First-principles data

[DFT-HSE06] Sc2C [P-3m1], substitutional Ag impurity at the Sc site, 25% Ag: DOS near E_F (about ±0.4 eV) = 0.433 states/eV per atom
[r2SCAN+SOC] Ti2Ta2C3 [C2/m]: formation energy per atom = -0.93 eV/atom